Computed values

## amorphous InGaZnO4 (cooled at 270 K/ps), O atom (bonded to 2 Ga and 1 Zn; to 1 In, 2 Ga and 1 Zn without the defect; 2.64 Å from the defect) at interstitial H (charge -1; as a hydroxyl; nearest metals Ga at 2.5 Å, Ga at 2.6 Å, Zn at 2.6 Å, In at 2.7 Å and Ga at 2.8 Å)
LAK on r2SCAN geometries results
remark: such values missed their lab check; a learned potential made the glass; it may ionize in a larger cell; metals trap two of the electrons, and in HSE06 such forms are almost never as stable as charge +1; includes a lasting rearrangement of the glass
quadrupole coupling C_Q of ¹⁷O: 3.06 MHz

## amorphous In-Ga oxide (In:Ga = 1:1), O atom (bonded to 2 In and 1 Ga at 1.85 to 2.12 Å), defect-free, quenched sample 1
r2SCAN with semicore states results
remark: such values missed their lab check; a learned potential made the glass
quadrupole coupling C_Q of ¹⁷O: 6.12 MHz

## amorphous phase of In-Ga-Zn-O with 4:2:3 cation stoichiometry, O atom (bonded to 1 In and 2 Ga; 2.52 Å from the defect) at an O vacancy holding two H (charge 0; as two H on metals; the missing O was bonded to 2 In and 2 Ga; nearest metals Ga at 1.7 Å, Ga at 2.2 Å, In at 2.4 Å, In at 2.4 Å and Zn at 3.6 Å)
r²SCAN results
remark: such values missed their lab check; a learned potential made the glass; the sign means little, as η is near 1
quadrupole coupling C_Q of ¹⁷O: 4.28 MHz
field-gradient asymmetry η: 0.93

## amorphous phase of In-Ga-Zn-O with 2:1:1 cation stoichiometry, O atom (bonded to 3 In and 1 Zn; 2.74 Å from the defect) at an O vacancy holding two H (charge +2; as one H on metal and a hydroxyl; the missing O was bonded to 4 In; nearest metals In at 2.0 Å, In at 2.3 Å, In at 2.4 Å, In at 2.7 Å and In at 3.6 Å)
r²SCAN results
remark: such values missed their lab check; a learned potential made the glass
quadrupole coupling C_Q of ¹⁷O: 2.91 MHz
field-gradient asymmetry η: 0.67

## amorphous In-Zn oxide (In:Zn = 2:1), O atom (bonded to 3 In and 1 Zn; to 2 In and 1 Zn without the defect; 3.61 Å from the defect) at interstitial H (charge -1; as a hydroxyl; nearest metals In at 2.5 Å, Zn at 2.6 Å, In at 2.7 Å, In at 2.9 Å and In at 2.9 Å)
r²SCAN results
remark: such values missed their lab check; a learned potential made the glass; it may ionize in a larger cell; metals trap two of the electrons, and in HSE06 such forms are almost never as stable as charge +1; includes a lasting rearrangement of the glass
quadrupole coupling C_Q of ¹⁷O: -2.48 MHz
field-gradient asymmetry η: 0.47